Compound; Space group; System; Functional; Remark; Result
Si surface vacancy on C40 NbSi₂(10-11) (Si-terminated); -; top atoms rearranged into the most stable geometry found in the bulk-terminated surface cell; PBEsol + transition-state theory with r2SCAN vibrations; "the same calculation in r2SCAN missed its lab check on pure metals' adatoms; a lower path may exist; this form of the face wouldn't be stable in equilibrium"; "log10 of the defect diffusion coefficient in cm²/s at 300 °C perpendicular to [010] -10.9; lg(δD) for surface mass transport, δD in cm³/s, T = 100 °C, across [010], stoichiometric crystal -30.0; lg(δD) for surface mass transport, δD in cm³/s, T = 300 °C, across [010], stoichiometric crystal -22.7; lg(δD) for surface mass transport, δD in cm³/s, T = 400 °C, across [010], stoichiometric crystal -20.7"
rutile MgF₂; -; Pt interstitial; DD-RSH-CAM; -; "closest platinum–fluorine distance, charge state +4 1.87 Å; closest platinum–fluorine distance, charge state +3 1.92 Å; closest platinum–fluorine distance, charge state +2 1.93 Å; closest platinum–fluorine distance, charge state +1 2.00 Å; closest platinum–fluorine distance, charge state 0 1.96 Å; closest platinum–magnesium distance, charge state -2 2.42 Å"
the aqueous cleavage of the Si-O bond of Si(OH)2F-OSi(OH)3 (a cluster model of SiO2) by H3PO4; -; 2 further explicit waters, etchant at 1 mol/L, associative path; ωB97M-V/SMD//B3LYP-D4; this method missed its lab check; "ΔE‡_elec(gas) contribution to ΔG‡ (25 °C) 42.5 kJ/mol; continuum solvation contribution to the Gibbs energy of activation at 25 °C 10.7 kJ/mol; ZPE correction to the activation free energy at 25 °C -6.7 kJ/mol; thermal enthalpy contribution to ΔG‡ at 25 °C -2.1 kJ/mol; entropic contribution (−TΔS‡) to the Gibbs free energy of activation at 25 °C 5.9 kJ/mol"
monoclinic ZrO₂; -; N replacing O complexed with Si replacing Zr, charge +2, spin 1/2, on the O site with 3 Zr at a mean 2.09 Å, about C1 symmetry, nucleus: N with 1 O at 1.36 Å, 1 Si at 1.84 Å and 1 Zr at 2.24 Å, part of the defect and with the most spin; PBEsol on HSE06 geometries; the sign means little, as η is near 1; ¹⁴N NQCC -4.65 MHz
GaN; -; Sc replacing Ga complexed with the F interstitial, total magnetic moment 1 μB for q = 0 and 0 μB for q = -1; r2SCAN meta-GGA; "one charge is never the lowest (negative U); from an extrapolated curve; such barriers missed their lab check, and real ones can be far lower"; Eb,p (classical, CC diagram, q = -1 before capture) 0.31 eV
sixth intermediate in the aqueous cleavage of the Si-N bond of Si(NHSiH3)(NH2)2-NH2 (a cluster model of silicon nitride) by HF with HCl; -; "3 further explicit waters, etchant at 1 mol/L, its parts already together, associative path; at this point: adduct"; B3LYP-D4/C-PCM; -; distance between the central Si and the leaving N 1.995 Å
one Br atom on free-standing graphene with a four-atom hole (one C and its three neighbours); -; -; r2SCAN+rVV10; "r2SCAN+rVV10 missed the one such barrier measured; bonds of the sheet break open"; "through-sheet diffusion barrier measured from the landing position 0.88 eV; relative energy ΔE at the permeation TS (vs. free atom) -0.43 eV; saddle-point energy for passage through the sheet, referenced to ½ Br₂ 0.73 eV; relative energy of the penetration transition state, pristine-sheet adatom reference 0.31 eV"
interstitially incorporated La in amorphous Pd₈₀Si₂₀; -; relaxed from the largest voids, site-averaged; r2SCAN meta-GGA; a learned potential made the glass; "atoms-in-molecules (AIM) charge on La at the saddle of the easiest diffusion jump 1.53 e; Bader atomic volume of La at the saddle point of the lowest-barrier jump 18.7 Å^3; local moment on the La atom at the top of the lowest migration barrier 0 μB; nearest-neighbor distance of La at the saddle point of the lowest-barrier hop 2.70 Å"
(101)-oriented alpha-cristobalite SiO₂ with 4.9 Q3 Si-OH surface sites per nm²; -; band of the antisymmetric Si-O stretch of O bonded to two Si (one mode per cell) at the reacting site after the step Si-O-H* + HfCl4 → Si-O-HfCl3* + HCl (earlier: SiCl4 binds at O-H and loses Cl as HCl, then H2O replaces the grafted group's Cl with OH, releasing HCl (three times)), computational cell 1.6 nm² in area; r2SCAN+rVV10; the product may have lower forms; "bond length averaged over the stretching bonds 1.606 Å; bond-parallel Cartesian force constant k∥ between the two bonded atoms 27.5 eV/Å²; proportion of the band due to the named motion 74 %"
gas-phase ligand exchange between PtF₆ and SiH₂Cl₂ to form PtClF₅ and SiH₂ClF; -; -; ωB97X-D3(BJ); -; "S(TS) − S(reactants) at 298 K and 1 bar, triplet path, step 2 of 2, reactants at infinite separation -126.2 J/(mol K); zero-point contribution to the transition-state enthalpy relative to the separated reactants, triplet path, step 2 of 2 -0.5 kJ/mol"
baddeleyite-type HfO₂; -; S replacing O complexed with Zr replacing Hf, charge -1, spin 1/2, on the O site with 3 Hf at a mean 2.08 Å, about C1 symmetry, nucleus: Hf with 7 O at 2.05 to 2.25 Å, 3.3 Å from the atom with the most spin; PBEsol on HSE06 geometries; "hardly checked against measurements for such a metal; the isotropic part lacks core polarization"; "¹⁷⁷Hf Fermi contact hyperfine interaction 7.00 MHz; axial part (A∥ − A_iso)/2 of the ¹⁷⁷Hf hyperfine tensor -0.68 MHz"
AuAl2; Fm-3m; -; PBEsol + non-self-consistent spin-orbit coupling on rescaled r2SCAN geometries; not checked against measurements; bulk ballistic conductance per unit area along [1-21] at 300 K 0.691 ×10¹⁵ S/m²
diffusion of the pair of substitutional Cl and a vacancy on Al sites along the Σ5 (310)[001] symmetric tilt grain boundary in CsCl-type NiAl; -; -; r2SCAN meta-GGA; "not checked against measurements; a path might leave an antisite behind; a lower path may exist"; "[1-30] migration barrier 3.48 eV; excess migration barrier over bulk for the easiest direction -0.71 eV; migration barrier in the easiest direction minus the bulk's, plus the segregation energy -3.09 eV"
the reaction CCHCC* → CCHC* + C* on Si-terminated HfSi(210) (axes b < c < a); -; -; RPBE//rev-vdW-DF2; "not checked against measurements; the surface itself rearranges"; reaction energy with each species adsorbed separately 0.38 eV
polar Pca2₁ ZrO₂ containing Ho on 12.5% of cation sites together with compensating O-site vacancies on 3.12% of O sites; -; fully relaxed, one Zr₂₈Ho₄O₆₂ special quasirandom structure (SQS), single-domain, x_1 along the long axis and x_3 along P, with P referenced to fluorite; HSE06 hybrid DFT; "not checked against measurements; a more distorted form of the stress-free polar phase is lower"; "elastic constant C44 73 GPa; elastic constant C55 64 GPa; elastic constant C66 97 GPa"
interstitial O near the SiO₂/Si₀.₇₅Ge₀.₂₅(001) interface, with Si₀.₇₅Ge₀.₂₅ strained to match Si; -; 1.7 Å into the Si₀.₇₅Ge₀.₂₅ from interface 1, 3 Si neighbours at charge +2, 2 Si at charge 0; HSE06 hybrid DFT; "one site in one model; its rebonding leaves an atom further out short of a bond; this method missed its lab check"; U_eff (q = +1) -1.50 eV